An O atom (neighbours Ga at 1.92 Å (which has 5 O), In at 2.02 Å (5 O), In at 2.03 Å (6 O); 3.75 Å from the defect) at an O vacancy (charge 0; the missing O was bonded to 2 In, 1 Ga and 1 Zn; nearest metals Zn at 1.4 Å, In at 2.3 Å, In at 2.4 Å, Ga at 2.4 Å and Zn at 3.5 Å) in amorphous In-Ga-Zn oxide (In:Ga:Zn = 2:1:1) (1 eV broadening, energy scale calibrated to ZnO's measured peak) was studied in r2SCAN with half a core hole (remark: not checked against measurements; a learned potential made the glass; it may ionize in a larger cell), where its oxygen K-edge photoabsorption cross section at peak 1 of 4 equals 0.91 Mb, its O K-edge absorption cross section at the 2nd of 4 peaks equals 0.98 Mb, its O K-edge absorption cross section at the 3rd of 4 peaks equals 0.55 Mb and its O K-edge NEXAFS peak height (absolute cross section, 4th of 4 peaks) equals 0.49 Mb.
An O atom (neighbours Zn at 1.90 Å (which has 4 O), Zn at 1.97 Å (4 O), Zn at 2.01 Å (4 O), In at 2.27 Å (6 O)) in amorphous InGaZnO$_4$ generated with a cooling rate of 270 K/ps (sample 3, generated by quenching, no defect introduced, smeared by 1 eV, energy axis anchored to the peak position measured for ZnO) was studied in r2SCAN with a full core hole (remark: not checked against measurements; a learned potential made the glass), where its oxygen K-edge photoabsorption cross section at peak 1 of 3 equals 1.08 Mb, its O K-edge absorption cross section at the 2nd of 3 peaks equals 0.80 Mb and its O K-edge absorption cross section at the 3rd of 3 peaks equals 0.37 Mb.
Within LAK with a full core hole on r2SCAN geometries, an O atom (neighbours In at 2.09 Å (which has 5 O), In at 2.15 Å (5 O), In at 2.31 Å (5 O), In at 2.51 Å (5 O); 2.47 Å from the defect) at an O vacancy (charge +2; the missing O was bonded to 4 In; nearest metals In at 2.2 Å, In at 2.5 Å, In at 2.6 Å, In at 2.6 Å and In at 3.7 Å) in amorphous mixed oxide of indium, gallium and zinc in the atomic proportions 10:1:1 (convolved with a 1 eV broadening function, energies calibrated on the observed peak of ZnO) (remark: not checked against measurements; a learned potential made the glass) is found to have an oxygen K-edge photoabsorption cross section at peak 1 of 3 of 1.10 Mb, an O K-edge absorption cross section at the 2nd of 3 peaks of 0.60 Mb and an O K-edge absorption cross section at the 3rd of 3 peaks of 0.48 Mb.